| crystal | symmetry | system | method | remark | result |
|---|---|---|---|---|---|
| SnGe2SiS8 | P-4 | - | PBEsol | - | formation energy -0.42 eV per atom |
| Zn<sub>4</sub>AgLa<sub>5</sub> | P4/mmm, No. 123 | (110) surface plane, slab thickness = 5.3 Å | HSE12s | - | computed bandgap energy 0.00 eV |
| Co<sub>2</sub>WMnTi<sub>8</sub> | C2/m, No. 12 | - | PBEsol | - | computed bandgap energy 0.00 eV |
| Cs2PbCl2At2 | I4/mmm | neutral Cl-on-At antisite, 35-atom cell | r²SCAN+rVV10 | - | computed width of the largest electronic gap close to E<sub>F</sub> 2.715 eV; computed gap between the highest occupied and lowest unoccupied levels 2.715 eV |
| CaGe<sub>2</sub>P<sub>2</sub> | C2/m, No. 12 | - | LAK | - | reflectivity at 589 nm 42.22 %; refractive index at 589 nm 4.309; absorption index k at 589 nm 1.284; refractive index at 193 nm 0.650; absorption index k at 193 nm 2.538 |
| CdHg2Se3 | Cc | Zn substituting for Hg (site 2 of 2), 1 in 12 | PBEsol | - | computed gap between the highest occupied and lowest unoccupied levels 0.000 eV |
| IrSr<sub>3</sub>O<sub>6</sub> | R-3, No. 148 | Cl replacing O (site 1 of 2), substituted fraction x = 1/24 | PBEsol | not the ground state | M<sub>tot</sub> per cell 11 μ_B; highest spin moment of any atom 1.269 μ_B |
| Al<sub>5</sub>NiPtBa | Imm2, No. 44 | - | PBEsol | - | lowest optical-branch frequency at the BZ center (negative for an imaginary mode) 77.70 1/cm |
| AlBa<sub>3</sub>Sb<sub>2</sub>O<sub>9</sub> | P-3m1, No. 164 | C replacing O (next to 2 Sb), substituted fraction x = 1/18 | MACE-MPA-0 (machine-learned potential) | - | ΔE<sub>sub</sub> 6.61 eV |
| Pd<sub>2</sub>ZrSr | P4/mmm, No. 123 | - | HSE06 | doubtful: it includes the strain energy of another functional's geometry | formation energy -0.70 eV per atom |
| PdCoSi | P4/nmm, No. 129 | (100) surface plane, slab thickness = 3.5 Å | PBEsol | - | E<sub>surf</sub> 2.21 J/m2 |
| K3YB2O6 | Pnnm | P substituting for O (site 2 of 2), 1 in 24 | r2SCAN | - | M<sub>tot</sub> per cell 1 μ_B; highest spin moment of any atom 0.295 μ_B |
| AuIrY<sub>2</sub>C | P4/mmm, No. 123 | - | r²SCAN+SOC | - | formation energy -0.85 eV per atom |
| AlGaPd | I4mm, No. 107 | (100) surface plane, slab thickness = 5.0 Å | PBEsol | - | E<sub>surf</sub> 1.35 J/m2 |
| Ag2Cu3 | R-3m | (0001) surface, 10.7 Å film | r2SCAN | - | E<sub>surf</sub> 0.84 J/m2 |
| Sn<sub>3</sub>GaLa<sub>4</sub> | Pmm2, No. 25 | Zn replacing Ga, substituted fraction x = 1/4 | PBEsol | - | ΔE<sub>sub</sub> 0.79 eV |
| HgCdS<sub>2</sub> | R3m, No. 160 | (11-20) surface plane, slab thickness = 4.1 Å | r2SCAN | - | computed bandgap energy 1.93 eV |
| Pd4TeSe3I8 | Cm | - | r²SCAN+D3(BJ) | - | V/N 29.1 A^3/atom |
| La3Ru2Sn7 | P2/m | - | optB88-vdW | - | average DOS within approximately ±0.4 eV of the Fermi level 0.595 states/eV per atom |
| K2Cd2STe2 | C2/m | Cl substituting for S, 1 in 4 | r2SCAN | - | ΔE<sub>sub</sub> 0.20 eV |
| AlFe<sub>3</sub>Y<sub>2</sub> | R-3m, No. 166 | Hf replacing Y, substituted fraction x = 1/8 | r2SCAN | - | average DOS within approximately ±0.4 eV of the Fermi level 0.895 states/eV per atom; spin polarisation in the vicinity of the Fermi level -37.43 %; M<sub>tot</sub> per cell 18.14 μ_B; highest spin moment of any atom 2.165 μ_B |
| IrCoGa2 | P4/mmm | (110) surface, 8.3 Å film | r2SCAN | - | average DOS within approximately ±0.2 eV of the Fermi level 0.435 states/eV per atom; spin polarisation in the vicinity of the Fermi level -13.73 %; highest spin moment of any atom 1.132 μ_B |
| SrMg4 | I4/m | (100) surface, 10.8 Å film | PBEsol | doubtful: the cells may differ in a second way, such as a distortion that only some of them made, so their differences needn't come from the stated change | E<sub>surf</sub> 0.55 J/m2 |
| Mo<sub>4</sub>VSi<sub>3</sub> | - | (101)-oriented film, thickness t ≈ 11 Å (ordered-cell indices), Nb substitution at the outermost Mo sites | HSE06 | - | average DOS within approximately ±0.2 eV of the Fermi level 0.541 states/eV per atom |